First-principles data

| crystal | space group | method | result |
|---|---|---|---|
| monoclinic Ag₄Cd₂SiGeS₈ | Pm | DFT-r2SCAN | density ρ 4.654 g/cc; nearest-neighbor distance averaged over all atoms 2.309 Å; a 6.632 Å; length of lattice vector b 7.721 Å; unit cell dimension c 7.062 Å; angle β between the conventional lattice vectors a and c 90.19 ° |
| Mn2Fe4CoNiPd4 | Pmm2 | DFT-PBEsol | density ρ 9.505 g/cc; nearest-neighbor distance averaged over all atoms 2.562 Å; a 2.684 Å; length of lattice vector b 3.537 Å; unit cell dimension c 16.13 Å; mean Ni–neighbor distance (12 nearest neighbors) 2.584 Å |
| tetragonal SrAg₂Al₂ | P4/nmm | DFT-r2SCAN | density ρ 5.394 g/cc; nearest-neighbor distance averaged over all atoms 2.799 Å; mean Sr–neighbor distance (16 nearest neighbors) 3.488 Å |
| MgOsO4 | P2/c | DFT-r2SCAN | density ρ 7.098 g/cc; nearest-neighbor distance averaged over all atoms 1.907 Å; a 4.551 Å; length of lattice vector b 5.601 Å; unit cell dimension c 5.118 Å; angle β between the conventional lattice vectors a and c 92.33 ° |
| orthorhombic Zr₆Bi₂SbO₆ | Fmmm | DFT-r2SCAN | density ρ 8.119 g/cc; nearest-neighbor distance averaged over all atoms 2.381 Å; a 5.302 Å; length of lattice vector b 11.48 Å; unit cell dimension c 15.90 Å; mean Bi–neighbor distance (22 nearest neighbors) 3.445 Å |
| rhombohedral Zr₂Ta₃Fe | R3̄m | DFT-r2SCAN | density ρ 11.62 g/cc; nearest-neighbor distance averaged over all atoms 2.744 Å; a 5.627 Å; unit cell dimension c 12.21 Å; mean Ta–neighbor distance (12 nearest neighbors) 2.942 Å |
| Hf5NbPd4Al6 | Amm2 | DFT-r2SCAN | density ρ 9.072 g/cc; nearest-neighbor distance averaged over all atoms 2.744 Å; a 6.510 Å; length of lattice vector b 12.40 Å; unit cell dimension c 7.134 Å; mean Hf–neighbor distance (12 nearest neighbors) 2.962 Å |
| Ca2C3 | Pnnm | DFT-HSE06 | density ρ 2.249 g/cc; nearest-neighbor distance averaged over all atoms 1.790 Å; a 5.526 Å; length of lattice vector b 7.022 Å; unit cell dimension c 4.421 Å; mean Ca–neighbor distance (5 nearest neighbors) 2.547 Å |